| Formula | Symmetry | System | Functional | Remark | Relaxation volume for q = +4, E_F at the VBM [Å^3] | Relaxation volume in charge state +4 with the Fermi level at the conduction band minimum [Å^3] | Formation energy shift per percent of tensile biaxial (001) strain, q = +4, at E_F = E_V [meV/%] | dE_f/dε (uniaxial stress ∥ [100], tensile ε > 0, q = +4, E_F = E_VBM) [meV/%] |
|---|---|---|---|---|---|---|---|---|
| anatase TiO₂ | I4₁/amd | N–N complex (N_{O}–N_{O}), most stable configuration of each charge state | DD-r2SCAN | not checked against measurements | 17.4 | 16.5 | -180 | -72 |